Compound, Space group, System, Functional, Remark, Result
wurtzite AlN, P63mc, "Au on Al's site, net spin 2 μB at charge 0 and 1 μB at charge -1", hybrid DFT (HSE06), such values missed their lab check, "spectral width of the emission at T = 0 K (e⁻ capture, initial q = 0) 0.43 eV; photoluminescence linewidth at 0 K for recombination of a valence-band hole with the defect in charge state -1 0.41 eV"
alpha-Al2O3, R-3c, "La on Al's site next to a vacancy of O, net spin 0 μB at charge 0 and 1 μB at charge -1", HISS, such values missed their lab check, photoluminescence linewidth at 0 K for recombination of a valence-band hole with the defect in charge state -1 0.66 eV
diamond cubic Si, Fd-3m, "B on Si's site next to interstitial Cr, net spin 4 μB at charge +1 and 5 μB at charge 0", HISS, such values missed their lab check, "spectral width of the emission at T = 0 K (e⁻ capture, initial q = +1) 0.07 eV; photoluminescence linewidth at 0 K for recombination of a valence-band hole with the defect in charge state 0 0.07 eV"
HfSiO4, "I41/amd, No. 141", "nitrogen dopant on an oxygen site (N_O), net magnetization 1 μB (q = +2), 0 μB (q = +1), metastable geometry for q = +2", HISS, one charge is never the lowest (negative U); the same atoms are lower as another defect; the spin is unsure; such values missed their lab check, "spectral width of the emission at T = 0 K (e⁻ capture, initial q = +2) 0.65 eV"